Simulation summary

Task: estimate the a mean-field microkinetic model on r²SCAN+rVV10//rev-vdW-DF2 (worse than guessing on published processes) result for thermal ALD of Mo on Mo(110) from Mo(N(CH3)2)4, then O2, then H2 (doses: 10 Pa for 2 s then 100 Pa for 10 s then 100 Pa for 10 s, with 5 s purges) (remark: this model missed its lab check; the model has no sink for the precursor's carbon, so any that stays limits growth; saturation is unsure, as dense layers rebuild the surface; no growth of Mo, with solid MoO2 favoured; that may be false, as this functional puts deposition too far uphill).
Answer: net growth per cycle of molybdenum at a deposition temperature of 100 °C 0.00 atoms/nm², net growth per cycle of molybdenum at a deposition temperature of 200 °C 0.00 atoms/nm², net growth per cycle of molybdenum at a deposition temperature of 300 °C 0.00 atoms/nm² and net growth per cycle of molybdenum at a deposition temperature of 400 °C 0.00 atoms/nm²